Calculated properties

clean InN(0001)-(2×2) surface with In adatoms, reaction NH2N(CH3)2(g) → NH2* + N(CH3)2* (dissociative adsorption; NH2 goes to the In rest atom and N(CH3)2 to the In adatom) at an adatom and the nearest rest atom (bare In and bare In), 1.30 nm² cell
functional: rev-vdW-DF2//r2SCAN+rVV10
remark: not checked against measurements; its electronic state is in doubt; the surface has already gained unpaired spins
adsorption energy of the reactant before it reacts (negative values mean binding): -1.34 eV

clean GaP(001) (2×4) surface reconstructed with mixed dimers, reaction H2S(g) → SH* + H* (dissociative adsorption; SH goes to the Ga atom and H to the P atom) at the two atoms of one dimer (bare Ga and bare P), 2.36 nm² cell
functional: rev-vdW-DF2//r2SCAN+rVV10
remark: not checked against measurements
ΔE_ads of the pre-reaction complex (negative when bound): -0.50 eV
ΔE_rxn (separated reactants → product): -1.13 eV

H-covered Ge(001)-2×1, reaction SiHCl3(g) + H* → SiHCl2* + HCl(g) (exchange with a surface group; the molecule's Si atom gives one of its own H atoms to the leaving group, and takes the surface's) at a surface Sn atom next to Ge, 2.56 nm² cell
functional: r2SCAN+rVV10
remark: not checked against measurements
adsorption energy of the reactant before it reacts (negative values mean binding): -0.31 eV
reaction energy from separated reactants to separated products: 0.40 eV
energy of the adsorbed products relative to the separated reactants, before desorption: 0.25 eV
energy of desorption of the gaseous product: 0.16 eV

bare (110)-oriented rutile GeO2 surface, etch step CH3F(g) → CH3 (on 1 O) + F (on 1 Ge) (CH3F breaking its C-F bond), 1.07 nm² cell
functional: r2SCAN+rVV10
remark: not checked against measurements; sensitive to the slab's thickness
ΔE_ads prior to reaction (< 0 when bound): -0.86 eV
reaction energy ΔE_r (product relative to isolated reactants): -2.03 eV

Si(111) surface with each topmost Si atom capped by a single CH3, etch step (*Si)3Si(CH3) + HCl(g) → (*Si)3SiCl + CH4(g) (HCl replacing CH3), 1.15 nm² cell
functional: rev-vdW-DF2//r2SCAN+rVV10
remark: not checked against measurements
ΔE_ads prior to reaction (< 0 when bound): -0.14 eV
reaction energy from separated reactants to separated products: -1.28 eV
reaction energy before product desorption (relative to isolated reactants): -1.38 eV
desorption energy E_des of the volatile product: 0.10 eV

Ge(100)-2×1 with both atoms of every dimer capped by a single H, reaction Ge-H* + SiCl4 → Ge-Cl* + SiHCl3 (ligand's swap with surface hydrogen), 1.28 nm² cell
functional: r2SCAN+rVV10
remark: not checked against measurements
adsorption energy of the reactant before it reacts (negative values mean binding): -0.34 eV
reaction energy from separated reactants to separated products: 0.08 eV
energy of the adsorbed products relative to the separated reactants, before desorption: -0.22 eV
energy of desorption of the gaseous product: 0.30 eV

α-Al2O3(0001) hydroxylated to 15.3 bridging OH/nm², reaction O-H* + Sn(OMe)4 → O-Sn(OMe)3* + MeOH (first ligand exchange), 1.37 nm² cell
functional: HSE06-D3(BJ)//r2SCAN+rVV10
remark: not checked against measurements
ΔE_ads of the pre-reaction complex (negative when bound): -2.07 eV
reaction energy from separated reactants to separated products: -1.40 eV
reaction energy at the best site found, after byproduct desorption and relative to the separated reactants: -2.03 eV
reaction energy ΔE_r before product desorption, referenced to the separated reactants: -2.05 eV
volatile by-product desorption energy: 0.65 eV

(101) face of α-cristobalite (SiO2) bearing 4.9 single silanols (≡Si–OH) per square nanometre, reaction O-AsCl2* + H2O → O-AsCl(OH)* + HCl (co-reactant's ligand exchange; following O-H* + AsCl3 → O-AsCl2* + HCl; the grafted As is bonded to one O of the surface), 1.63 nm² cell
functional: rev-vdW-DF2//r2SCAN+rVV10
remark: not checked against measurements
ΔE_ads of the pre-reaction complex (negative when bound): -0.74 eV
reaction energy from separated reactants to separated products: 0.29 eV
reaction energy at the best site found, after byproduct desorption and relative to the separated reactants: 0.07 eV
reaction energy ΔE_r before product desorption, referenced to the separated reactants: -0.06 eV
volatile by-product desorption energy: 0.34 eV

otherwise clean GaAs(111)A-2×2, reaction AsH2C(CH3)3(g) + Cl* → AsHC(CH3)3* + HCl(g) (exchange with a surface group; the molecule's H atom bonds to the surface group's Cl atom, and the rest of the molecule stays on the surface) at a surface Ga atom, a neighbouring As bears H, 1.66 nm² cell
functional: HSE06-D3(BJ)//r2SCAN+rVV10
remark: not checked against measurements
adsorption energy of the reactant before it reacts (negative values mean binding): -1.22 eV
reaction energy from separated reactants to separated products: 0.67 eV
energy of the adsorbed products relative to the separated reactants, before desorption: 0.39 eV
energy of desorption of the gaseous product: 0.28 eV

(001)-oriented silicon with a chemisorbed hydrogen adlayer (2×1 reconstruction), reaction GeCl4(g) + H* → GeCl3* + HCl(g) (exchange with a surface group; the two bonds swap partners) at a surface Ge atom next to Si, 2.36 nm² cell
functional: HSE06-D3(BJ)//r2SCAN+rVV10
remark: not checked against measurements
ΔE_ads of the pre-reaction complex (negative when bound): -0.47 eV
reaction energy from separated reactants to separated products: -0.66 eV

unpassivated clean InAs(110) surface, reaction H2O(g) → OH* + H* (dissociative adsorption; OH goes to the In atom and H to the As atom) at two bonded surface atoms (bare In and bare As), 1.57 nm² cell
functional: ωB97M-V//r2SCAN+rVV10
remark: not checked against measurements
adsorption energy of the reactant before it reacts (negative values mean binding): -0.84 eV
ΔE_rxn from the separated reactants to the product: 0.24 eV

tetragonal SrTiO3(001) (clean, TiO2-terminated), etch step CH2F2(g) → CH2F (on 1 O and 1 Ti) + F (on 1 Ti) (CH2F2 breaking its C-F bond), 1.21 nm² cell
functional: RPBE//r2SCAN+rVV10
remark: not checked against measurements
ΔE_ads before reaction (negative if bound): 0.11 eV
ΔE from the separated reactants to the product: -1.40 eV

clean β-Si3N4(0001) surface, etch step NF3(g) → 3 F (each on 1 Si) + N (on 1 N), with the surface's Si-N parted, and Si-N and Si-N formed (NF3 breaking its N-F bond), 1.50 nm² cell
functional: HSE06-D3(BJ)//r2SCAN+rVV10
remark: not checked against measurements; the surface is metastable, as it has a lower form
ΔE_ads prior to reaction (< 0 when bound): -0.58 eV
reaction energy ΔE_r (product relative to isolated reactants): -13.08 eV

unpassivated clean AlN(10-10) surface, reaction Al(CH3)3(g) → Al(CH3)2* + CH3* (dissociative adsorption; Al(CH3)2 goes to the N atom and CH3 to the Al atom) at two top atoms that face each other across a trough (bare Al and bare N), 1.23 nm² cell
functional: HSE06-D3(BJ)//r2SCAN+rVV10
remark: not checked against measurements
adsorption energy of the reactant before it reacts (negative values mean binding): -3.25 eV
ΔE_rxn from the separated reactants to the product: -3.62 eV

ZrO2(001) (monoclinic phase), hydroxylated with 7.5 bridging OH/nm², etch step HF(g) → F (on 1 Zr) + H (on 1 O) (HF splitting its H-F bond, starting over Zr and O), 1.07 nm² cell
functional: HSE06-D3(BJ)//r2SCAN+rVV10
remark: not checked against measurements
ΔE_ads prior to reaction (< 0 when bound): -0.67 eV
reaction energy ΔE_r (product relative to isolated reactants): -1.45 eV

hydroxylated β-Ga2O3(010) surface (5.8 terminal OH nm⁻², 5.8 bridging OH nm⁻²), reaction O-GaMe2* + O → O-GaOMe* + Me (ligand's substitution by a radical; following O-H* + GaMe3 → O-GaMe2* + CH4; the grafted Ga is bonded to one O and one OH of the surface), 1.37 nm² cell
functional: RPBE//r2SCAN+rVV10
remark: not checked against measurements
adsorption energy of the reactant before it reacts (negative values mean binding): -0.30 eV
reaction energy from separated reactants to separated products: -1.80 eV
energy of the adsorbed products relative to the separated reactants, before desorption: -1.82 eV
energy of desorption of the gaseous product: 0.02 eV

bare Cu(111), reaction Cu(acac)2 → Cu(acac)* + acac* (dissociative adsorption), 0.88 nm² cell
functional: rev-vdW-DF2//r2SCAN+rVV10
remark: not checked against measurements; a bond of the adsorbed molecule has already changed
adsorption energy of the reactant before it reacts (negative values mean binding): -1.45 eV

OH-terminated amorphous HfO2 (6.7 OH nm⁻²), reaction O-ZrCl3* + H2O → O-ZrCl2(OH)* + HCl (co-reactant's ligand exchange; following O-H* + ZrCl4 → O-ZrCl3* + HCl; the grafted Zr is bonded to one O and one OH of the surface), 1.19 nm² cell
functional: r2SCAN+rVV10
remark: not checked against measurements; includes a rearrangement of the surface; one patch of a glass that a learned potential made
ΔE_ads of the pre-reaction complex (negative when bound): -1.09 eV

LiF(100) slab, ligand transfer F* + WCl6 → Cl* + WFCl5, which hands Cl to a top Li atom (originally bonded to 5 F), 1.18 nm² cell
functional: r2SCAN+rVV10
remark: not checked against measurements
ΔE_ads before reaction (negative if bound): -0.45 eV
reaction energy from the separated reactants to the separated products: 0.03 eV
ΔE from separated reactants to adsorbed products, prior to desorption: -0.50 eV
ΔE_des of the gaseous product: 0.53 eV

TiN(111) where the next N layer is entirely NH, reaction N-H* + ZrCl4 → N-ZrCl3* + HCl (first ligand exchange), 0.93 nm² cell
functional: r2SCAN+rVV10
remark: not checked against measurements
adsorption energy of the reactant before it reacts (negative values mean binding): -1.65 eV
reaction energy from separated reactants to separated products: -1.15 eV
energy of the adsorbed products relative to the separated reactants, before desorption: -1.58 eV
energy of desorption of the gaseous product: 0.43 eV

(100) face of β-ZrF4, ligand transfer F* + AlCl(CH3)2 → CH3* + AlFCl(CH3), which hands CH3 to a top Zr atom (originally bonded to 6 F; already with 1 CH3 in place of as many F), 1.54 nm² cell
functional: ωB97M-V//r2SCAN+rVV10
remark: not checked against measurements
ΔE_ads before reaction (negative if bound): -1.73 eV
ΔE from separated reactants to adsorbed products, prior to desorption: -0.88 eV
reaction energy with the surface in its lowest-energy configuration found, separated reactants to separated products: 0.58 eV

bare Cu2O(111), reaction WF6 → WF5* + F* (dissociative adsorption), 1.24 nm² cell
functional: RPBE//r2SCAN+rVV10
remark: not checked against measurements; includes a rearrangement of the surface; other bonds change too
ΔE_ads of the pre-reaction complex (negative when bound): 0.13 eV

clean AlSb(110), reaction CCl4(g) → CCl3* + Cl* (dissociative adsorption; CCl3 goes to the Sb atom and Cl to the Al atom) at two bonded surface atoms (bare Al and bare Sb), 1.61 nm² cell
functional: r2SCAN+rVV10
remark: not checked against measurements
adsorption energy of the reactant before it reacts (negative values mean binding): -0.49 eV
ΔE_rxn from the separated reactants to the product: -2.57 eV

uncovered (10-10) face of ZnO in the wurtzite structure, reaction AlMe2(OiPr) → AlMe(OiPr)* + Me* (dissociative adsorption), 1.34 nm² cell
functional: r2SCAN+rVV10
remark: not checked against measurements
adsorption energy of the reactant before it reacts (negative values mean binding): -3.25 eV
ΔE_rxn from the separated reactants to the product: -3.65 eV

bare zinc-blende ZnS(110), etch step SOCl2(g) → Cl (on 1 Zn) + SOCl (on 1 S) (SOCl2 breaking its S-Cl bond), 1.22 nm² cell
functional: rev-vdW-DF2//r2SCAN+rVV10
remark: not checked against measurements
ΔE_ads before reaction (negative if bound): -0.60 eV
ΔE from the separated reactants to the product: -0.42 eV